Computed values

Within LAK on r²SCAN geometries, a Ga atom (bonded to 4 O; 3.82 Å from the defect) at an O vacancy (charge 0; the missing O was bonded to 1 In and 3 Zn; nearest metals In at 1.7 Å, Zn at 2.0 Å, Zn at 2.3 Å, Zn at 2.5 Å and Zn at 3.4 Å) in In-Ga-Zn oxide (amorphous, 3:1:2 metal atomic ratio) (remark: such values missed their lab check; a learned potential made the glass; it may ionize in a larger cell) is found to have a quadrupole coupling C_Q of ⁷¹Ga of 15.6 MHz.
Within r²SCAN ΔSCF, In-Ga-Zn oxide (amorphous, 2:1:1 metal atomic ratio) (quenched, defect-free, sample ID 3) (remark: such values missed their lab check; a learned potential made the glass) is found to have a change in the mean binding-energy difference O 1s less In 3d (relative to crystalline In2O3) of 0.00 eV, a change in the mean binding-energy difference O 1s less Ga 2p (relative to crystalline β-Ga2O3) of -0.44 eV and a change in the mean binding-energy difference O 1s less Zn 2p (relative to crystalline ZnO) of -0.56 eV.
the Σ43 (335)[1-10] symmetric tilt grain boundary in bcc W was studied in LAK + Landauer transport (remark: the same calculation in r2SCAN missed its lab check), where its specific resistance equals 1.30 fΩ m², its mean electron reflection probability equals 48.5 % and its Landauer conductance per area equals 0.3747 ×10¹⁵ S/m².
Ag incorporated on the Si sublattice in 4H-SiC (Wyckoff 2b site, 4-fold coordinated by C, mean neighbour distance 1.89 Å) was studied in r²SCAN with HSE06 band edges (remark: less sure for a partly filled d or f shell; the host's gap may be too narrow), where its transition level above valence band (0/-1) equals 1.69 eV, its transition level below conduction band (0/-1) equals 1.45 eV, its transition level above valence band (-1/-2) equals 2.24 eV and its transition level below conduction band (-1/-2) equals 0.90 eV.
A Ga atom (neighbours O at 1.76, 1.83, 1.86 and 1.90 Å; nearest metal Ga at 2.71 Å; 3.0 Å from the defect) at an O vacancy (charge +2; the missing O was bonded to 3 Ga; nearest metals Ga at 2.1 Å, Ga at 2.4 Å, Ga at 3.0 Å, Ga at 3.2 Å and Ga at 3.5 Å) in Ga₂O₃ in the amorphous phase was studied in LAK ΔSCF on r²SCAN geometries (remark: not checked against measurements; a learned potential made the glass; the structure isn't a minimum in HSE06; includes a lasting rearrangement of the glass; without the cell's charged background, about 0.2 eV higher per unit of positive charge), where its core-level Ga 2p binding-energy shift (relative to its element's mean in the defect-free film) equals 0.36 eV.
the gas-phase reaction As(SiMe3)Cl2 → AsCl2 + SiMe3 was studied in PBE0-D3(BJ), where its bond dissociation enthalpy at 298 K equals 258.6 kJ/mol and its reaction entropy at 298 K and 1 bar equals 177 J/(mol K).
Within ωB97M-V//ωB97X-D3(BJ), the gas-phase dissociation GeFCl⁻ → GeF + Cl⁻ (remark: not checked against measurements) is found to have a dissociation energy at 0 K of 1.73 eV.
Within r²SCAN on r²SCAN+rVV10 geometries, a C atom (in a molecule with no bond to the surface; bonded to 2 H, N and C; one of 4 alike) of intact adsorbed SiH2(NEt2)2 on amorphous SiO₂ with 4.1 Si-CH₃ groups/nm² (areal coverage of 0.69 per square nanometer) (remark: one small patch, and a learned potential made the glass) is found to have a Bader charge of C (ground state) of 0.43 e, a Bader charge of C (with the core hole, counting its charge) of -0.71 e, an adsorbate's gain of Bader electrons with the core hole (which overstates the charge transfer) of 0.05 and a range of the initial-state C 1s shifts over the like atoms (highest less lowest) of 0.24 eV.